compound	symmetry	method	remark	result
CuF$_6$K$_2$Pd	I4/mmm, No. 139	DFT (r2SCAN)	-	electron band mass 2.40 m₀
Cu$_2$Li$_2$P$_2$Sr	R$\bar{3}$m, No. 166	DFT (r2SCAN)	-	V/N 16.3 Å3/atom
In$_3$Nb$_2$Ti$_4$	C2/m, No. 12	DFT (r2SCAN)	-	In 5p PDOS per atom integrated over occupied states 2.5; normalized first moment of the occupied In 5p projected density of states about E$_F$ -2.53 eV
Nb2Cr4Si3C3	C2/c	DFT (r2SCAN)	-	heat of formation -0.28 eV atom⁻¹
GaRhRuY$_2$	Imm2, No. 44	DFT (r2SCAN)	metallic, and in good metals electrons carry most of the heat	ratio of bulk to shear moduli (K/G) 3.23; longitudinal elastic wave velocity (v$_l$) 4.68 km/s; transverse acoustic velocity 2.19 km/s; mean sound speed 2.47 km/s; T$_{Debye}$ 271 K; glass limit of κ$_{lat}$ 0.69 W m⁻¹ K⁻¹
Tl3MnSc3S8	R-3m	DFT (r2SCAN)	-	V/N 23.9 Å3/atom
In$_3$Zr$_5$	Fmmm, No. 69	DFT (r2SCAN)	-	avg. Bader charge (Zr) 0.66 e; avg. Bader charge (In) -1.09 e
GePtSb	P2$_1$/c, No. 14	DFT (r2SCAN)	-	shear modulus μ 72.4 GPa; Young's modulus of elasticity 181 GPa; lateral contraction ratio ν 0.25; mass per unit volume 10.5 g/cm³; bulk modulus 121 GPa; universal anisotropy index A^U 0.74
NpPb$_2$Rb$_3$S$_6$	C2/m, No. 12	r2SCAN+rVV10	-	energy above the convex hull 0.0 meV/atom; E$_{coh}$ per atom 3.96 eV atom⁻¹; mass per unit volume 5.29 g/cm³; ΔE$_f$ with SOC -1.246 eV atom⁻¹
La$_2$Na$_3$PuS$_6$	C2/m, No. 12	r2SCAN+rVV10	-	site-projected magnetic moment of Pu 4.72 μB
As$_2$MgSr$_2$	Ibam, No. 72	r2SCAN+rVV10	-	stiffness matrix element C$_{11}$ 54.8 GPa; stiffness matrix element C$_{12}$ 44.2 GPa; stiffness matrix element C$_{13}$ 30.4 GPa; stiffness matrix element C$_{22}$ 86.6 GPa; stiffness matrix element C$_{23}$ 21.1 GPa; stiffness matrix element C$_{33}$ 86.6 GPa
Cl$_2$I$_2$K$_6$O	C2/m, No. 12	r2SCAN+rVV10	-	heat of formation -1.74 eV atom⁻¹
GaLa$_2$Rh	P2$_1$/m, No. 11	DFT (r2SCAN)	-	ε$_2$^inter(3 eV) 15; ε$_2$^inter(5 eV) 6.6
AcRh2Si	Cmcm	DFT (r2SCAN)	-	absorptive part ε$_2$ of the interband dielectric function averaged from 800 to 2500 nm 31
NdNi2As2	I4/mmm	DFT (r2SCAN)	metallic, and in good metals electrons carry most of the heat	ratio of bulk to shear moduli (K/G) 2.07; longitudinal elastic wave velocity (v$_l$) 4.82 km/s; transverse acoustic velocity 2.62 km/s; mean sound speed 2.92 km/s; T$_{Debye}$ 340 K; glass limit of κ$_{lat}$ 0.86 W m⁻¹ K⁻¹
Sr2PtZn6	P-3m1	DFT (r2SCAN)	-	N(E$_F$) with SOC 0.38 per eV per atom